Computed values

| formula | space group | system | theory | remark | a_iso(²⁷Al) [MHz] | ²⁷Al anisotropic hyperfine constant b (A∥ = a + 2b) [MHz] |
|---|---|---|---|---|---|---|
| alpha-Al₂O₃ | No. 167 | vanadium replacing aluminum, charge +1, spin 1/2, about C1 symmetry, nucleus: Al with 6 O at 1.84 to 1.98 Å, 3.55 Å from the atom with the most spin | PBEsol on HSE06 geometries | the isotropic part lacks core polarization | 12.2 | 1.22 |